amorphous In-Ga-Zn oxide (In:Ga:Zn = 2:3:1), O atom (bonded to 1 In and 2 Ga at 1.85 to 2.14 Å), defect-free, quenched sample 7 by LAK on r2SCAN geometries (remark: such values missed their lab check; a learned potential made the glass) => ¹⁷O quadrupole coupling C_Q (eQV_zz/h) 5.04 MHz
amorphous In-Ga-O with In:Ga = 1:5, O atom (bonded to 3 Ga; 3.54 Å from the defect) at an O vacancy (charge +2; the missing O was bonded to 3 Ga; nearest metals Ga at 1.8 Å, Ga at 1.9 Å, Ga at 3.3 Å, Ga at 3.5 Å and Ga at 3.6 Å) by LAK on r2SCAN geometries (remark: such values missed their lab check; a learned potential made the glass; includes a lasting rearrangement of the glass) => ¹⁷O quadrupole coupling C_Q (eQV_zz/h) 4.66 MHz
amorphous In-Zn oxide (In:Zn = 5:1), O atom (bonded to 2 In and 1 Zn; 2.98 Å from the defect) at interstitial H (charge +1; as a hydroxyl; nearest metals In at 2.5 Å, In at 2.6 Å, In at 2.7 Å, In at 2.8 Å and In at 3.2 Å) by r2SCAN meta-GGA (remark: such values missed their lab check; a learned potential made the glass) => ¹⁷O quadrupole coupling C_Q (eQV_zz/h) 6.33 MHz, electric field gradient asymmetry parameter 0.18
amorphous Ga-Zn-O with Ga:Zn = 2:1, O atom (bonded to 2 Ga and 1 Zn; 2.88 Å from the defect) at interstitial H (charge -1; as a hydroxyl; nearest metals Ga at 2.5 Å, Ga at 2.7 Å, Ga at 3.1 Å, Ga at 3.3 Å and Ga at 3.3 Å) by HSE06 on r2SCAN geometries (remark: such values missed their lab check; a learned potential made the glass; metals trap two of the electrons; includes a lasting rearrangement of the glass) => ¹⁷O quadrupole coupling C_Q (eQV_zz/h) 5.02 MHz
amorphous In-Zn-O with In:Zn = 1:1, O atom (bonded to 2 In and 1 Zn; 2.57 Å from the defect) at interstitial H (charge -1; as H on metal; nearest metals Zn at 1.6 Å, In at 1.9 Å, Zn at 2.2 Å, In at 3.2 Å and In at 3.2 Å) by LAK on r2SCAN geometries (remark: such values missed their lab check; a learned potential made the glass; usually not the lowest form at this charge) => ¹⁷O quadrupole coupling C_Q (eQV_zz/h) 4.88 MHz
amorphous Ga-Zn-O with Ga:Zn = 1:1, O atom (bonded to 3 Ga at 1.83 to 1.98 Å), pristine structure from quench run 8 by LAK on r2SCAN geometries (remark: such values missed their lab check; a learned potential made the glass) => ¹⁷O quadrupole coupling C_Q (eQV_zz/h) 4.20 MHz
non-crystalline In–Ga–Zn oxide with [In]:[Ga]:[Zn] = 1:3:2, O atom (bonded to 1 In, 2 Ga and 1 Zn at 1.88 to 2.29 Å), pristine structure from quench run 6 by LAK on r2SCAN geometries (remark: such values missed their lab check; a learned potential made the glass) => ¹⁷O quadrupole coupling C_Q (eQV_zz/h) 2.60 MHz
amorphous In-Zn-O with In:Zn = 1:2, O atom (bonded to 1 In and 3 Zn; 3.06 Å from the defect) at an O vacancy holding one H (charge +1; as H on metal; the missing O was bonded to 3 In and 2 Zn; nearest metals Zn at 1.9 Å, In at 2.1 Å, In at 2.5 Å, In at 2.7 Å and Zn at 2.7 Å) by LAK on r2SCAN geometries (remark: such values missed their lab check; a learned potential made the glass) => ¹⁷O quadrupole coupling C_Q (eQV_zz/h) 2.38 MHz
amorphous In-Ga oxide (In:Ga = 3:1), O atom (bonded to 4 In; 2.89 Å from the defect) at interstitial H (charge -1; as H on metal; nearest metals In at 1.8 Å, In at 2.0 Å, Ga at 2.9 Å, In at 3.1 Å and In at 3.3 Å) by HSE06 on r2SCAN geometries (remark: such values missed their lab check; a learned potential made the glass; usually not the lowest form at this charge; the sign means little, as η is near 1) => ¹⁷O quadrupole coupling C_Q (eQV_zz/h) -1.66 MHz
amorphous In-Ga-O with In:Ga = 2:1, O atom (bonded to 4 In; 3.75 Å from the defect) at two interstitial H from a split H2 (charge 0; as one H on metal and a hydroxyl; the metals nearest to either H are In at 1.7 Å, Ga at 2.5 Å, In at 2.7 Å, In at 2.8 Å and In at 3.0 Å) by r2SCAN meta-GGA (remark: such values missed their lab check; a learned potential made the glass) => ¹⁷O quadrupole coupling C_Q (eQV_zz/h) -2.84 MHz, electric field gradient asymmetry parameter 0.63
non-crystalline In–Ga–Zn oxide with [In]:[Ga]:[Zn] = 1:3:6, O atom (bonded to 2 Ga and 1 Zn; 3.60 Å from the defect) at interstitial H (charge -1; as a hydroxyl; nearest metals Zn at 2.4 Å, In at 2.6 Å, Ga at 2.6 Å, Ga at 2.6 Å and Zn at 2.7 Å) by HSE06 on r2SCAN geometries (remark: such values missed their lab check; a learned potential made the glass; metals trap two of the electrons, and in HSE06 such forms are almost never as stable as charge +1) => ¹⁷O quadrupole coupling C_Q (eQV_zz/h) 5.34 MHz
amorphous In2O3 (a-In2O3), O atom (of a hydroxyl; neighbours In at 2.15 Å (which has 6 O), In at 2.20 Å (6 O), In at 2.29 Å (6 O); H at 0.978 Å; 0.98 Å from the defect) at interstitial H (charge -1; as a hydroxyl; nearest metals In at 2.6 Å, In at 2.7 Å, In at 2.7 Å, In at 2.7 Å and In at 2.9 Å) by r2SCAN meta-GGA (remark: such values missed their lab check; a learned potential made the glass; it may ionize in a larger cell; metals trap two of the electrons, and in HSE06 such forms are almost never as stable as charge +1) => ¹⁷O quadrupole coupling C_Q (eQV_zz/h) -6.32 MHz, electric field gradient asymmetry parameter 0.17
amorphous In-Zn oxide (In:Zn = 2:1), O atom (bonded to 1 In and 3 Zn; to 2 In and 3 Zn without the defect; 3.33 Å from the defect) at an O vacancy holding two H (charge 0; as two H on metals; the missing O was bonded to 2 In and 2 Zn; nearest metals Zn at 2.1 Å, In at 2.3 Å, In at 2.5 Å, In at 3.0 Å and Zn at 3.3 Å) by LAK on r2SCAN geometries (remark: such values missed their lab check; a learned potential made the glass; includes a lasting rearrangement of the glass) => ¹⁷O quadrupole coupling C_Q (eQV_zz/h) 1.97 MHz
amorphous In-Ga-O with In:Ga = 1:2, O atom (bonded to 2 In and 1 Ga; 3.76 Å from the defect) at interstitial H (charge +1; as a hydroxyl; nearest metals Ga at 2.4 Å, In at 2.8 Å, Ga at 2.8 Å, In at 3.0 Å and Ga at 3.1 Å) by HSE06 on r2SCAN geometries (remark: such values missed their lab check; a learned potential made the glass) => ¹⁷O quadrupole coupling C_Q (eQV_zz/h) 5.59 MHz
non-crystalline In–Ga–Zn oxide with [In]:[Ga]:[Zn] = 3:1:1, O atom (bonded to 1 In and 3 Zn; 3.93 Å from the defect) at an O vacancy with one H 3.6 Å away (charge -1; as H on metal; the missing O was bonded to 2 In and 1 Zn; the metals nearest to the vacant site are In at 1.6 Å, In at 2.1 Å, In at 2.2 Å, Zn at 2.6 Å and Zn at 3.1 Å) by r2SCAN meta-GGA (remark: such values missed their lab check; a learned potential made the glass; it may ionize in a larger cell; metals trap two of the electrons, and in HSE06 such forms are almost never as stable as charge +1; the sign means little, as η is near 1) => ¹⁷O quadrupole coupling C_Q (eQV_zz/h) 2.41 MHz, electric field gradient asymmetry parameter 0.97
amorphous Ga-Zn-O with Ga:Zn = 5:1, O atom (bonded to 3 Ga at 1.86 to 1.93 Å), pristine structure from quench run 3 by LAK on r2SCAN geometries (remark: such values missed their lab check; a learned potential made the glass) => ¹⁷O quadrupole coupling C_Q (eQV_zz/h) 5.32 MHz